First-principles data

cubic ZrFe₄Pd [F-43m, No. 216] by MACE-MPA-0 (machine-learned potential) (remark: without LO-TO splitting) => highest zone-center phonon 242 cm⁻¹
Hf2Zr2Se5Te3 [Pm] by HSE06+D3(BJ) => density of states within about 0.4 eV of the Fermi level 0.110 states/eV per atom
trigonal KLi₂LaP₂ [P-3m1, No. 164] by PET-OMat-S+D3(BJ) (machine-learned potential) (remark: without LO-TO splitting) => highest zone-center phonon 415 cm⁻¹
orthorhombic TaPd₂ [Cmcm, No. 63], ε_biax = -0.8% in the (001) plane by DFT (PBEsol) => longest distance from Ta to its first shell of neighbours 2.790 Å, strain normal to the (001) plane 0.790 %